formula, space group, case, theory, N(E) within ~0.4 eV of E_F [states/eV per atom]
Zr₈Ge₂C₃N₃, "P-3m1, #164", "neutral C antisite on the N site (site 1 of 2), 48-site supercell", DFT-PBEsol, 0.280